DFT results

According to r²SCAN+rVV10//rev-vdW-DF2, the reaction BF2* → BF* + F* on Ru(0001) (remark: not checked against measurements) has a surface reaction energy ΔE, each adsorbate in its own cell of 0.10 eV.